We ran rev-vdW-DF2//r2SCAN+rVV10 on the reaction GeH4(g) + H* → GeH3* + H2(g) (exchange with a surface group; the molecule's Ge atom gives one of its own H atoms to the leaving group, and takes the surface's) at a surface Si atom on strained Si(001)-2x1:H (−1.5% in-plane, negative for compression) (2.29 nm² cell) (remark: not checked against measurements) and found that its adsorption energy prior to reaction, negative for binding is -0.18 eV, its reaction energy from separated reactants to separated products is -0.34 eV, its energy of reaction from isolated reactants to adsorbed products, before any product desorbs is -0.38 eV and its desorption energy E_des (gaseous product) is 0.04 eV. When the etch step (*O)SiF3 + H2O(g) → *OH + SiF3(OH)(g) (H2O breaking the last Si-O back bond; once the site has reacted with 2 HF) on low-cristobalite SiO2(101) surface with 4.9 F per 100 Å² (1.63 nm² cell) is calculated with r2SCAN+rVV10 (remark: not checked against measurements), the pre-reaction adsorption energy (negative = favorable) is -0.61 eV, the reaction energy from separated reactants to separated products is 0.24 eV, the rxn energy (sep. reactants → sep. products, best site found) is 0.17 eV, the ΔE_rxn from isolated reactants to adsorbed products (before desorption) is -0.40 eV and the desorption energy E_des of the volatile product is 0.64 eV. When the etch step (*N)2(*NH)Si(OCH3) + HF(g) → (*N)2SiF(OCH3)···*NH2 (HF adding across the Si-N back bond (to *NH)) on (0001)-oriented β-Si3N4 covered by NH2 and NH species at respective areal densities of 6.0 and 6.0 per nm² (1.50 nm² cell) is calculated with rev-vdW-DF2//r2SCAN+rVV10 (remark: not checked against measurements), the pre-reaction adsorption energy (negative = favorable) is -0.72 eV, the relative energy of the product (separated reactants = 0) is 0.34 eV and the reaction energy at the most favourable site found (product relative to separated reactants) is 0.25 eV. When the reaction SnH4(g) + H* → SnH3* + H2(g) (exchange with a surface group; the two bonds swap partners) at a surface Ge atom next to Ge on H/Si(001)-(2×1) (2.36 nm² cell) is calculated with HSE06-D3(BJ)//r2SCAN+rVV10 (remark: not checked against measurements), the adsorption energy prior to reaction, negative for binding is -0.36 eV, the reaction energy from separated reactants to separated products is -0.77 eV, the energy of reaction from isolated reactants to adsorbed products, before any product desorbs is -0.84 eV and the desorption energy E_des (gaseous product) is 0.06 eV. We ran ωB97M-V//r2SCAN+rVV10 with a CCSD(T) cluster correction on the reaction GeH4(g) + Cl* → H* + GeH3Cl(g) (exchange with a surface group; the two bonds swap partners) at a surface Ge atom on chlorine-passivated germanium (110) surface (1.36 nm² cell) (remark: not checked against measurements; includes the strain of a crowded layer) and found that its adsorption energy prior to reaction, negative for binding is -0.22 eV, its reaction energy from separated reactants to separated products is -0.37 eV and its energy of reaction from isolated reactants to adsorbed products, before any product desorbs is 0.69 eV. When the reaction SiH2Cl2(g) → SiHCl2* + H* (dissociative adsorption; SiHCl2 goes to the C atom and H to the Si atom) at two bonded surface atoms (bare Si and bare C) on 4H-SiC(11-20) that is otherwise covered with H (1.07 nm² cell) is calculated with HSE06-D3(BJ)//r2SCAN+rVV10 (remark: not checked against measurements), the adsorption energy prior to reaction, negative for binding is -0.68 eV and the product energy referenced to the separated reactants is -2.78 eV.